AM05 gives SnPbGe2Se2S2 [P1] (remark: doubtful: it includes the strain energy of another functional's geometry) an energy of mixing ΔE_mix (reference states: SnGe3Se2S2 and SnPb3Se2S2, both in space group Pm) of 4.891 meV/atom.